Simulation summary

| compound | space group | method | bulk modulus [GPa] |
|---|---|---|---|
| CoAs₂O₄ | P4₂/mbc, tetragonal | r2SCAN+U | 66 |
| OsAsTe | P2₁/c, monoclinic | DFT (r2SCAN) | 145 |
| Pb3CdSe4 | R-3m | r2SCAN+rVV10 | 59 |
| Sc₄SbS₃ | Cmmm, orthorhombic | DFT (r2SCAN) | 94 |
| ScMn₆Si₆ | P6/mmm, hexagonal | DFT (r2SCAN) | 164 |
| Y₃SiTe₂ | Immm, orthorhombic | r2SCAN+rVV10 | 67 |
| Li3CuV4O12 | C2 | DFT (r2SCAN) | 21 |
| GdCuO₂ | R-3m, rhombohedral | r2SCAN+U+rVV10 | 124 |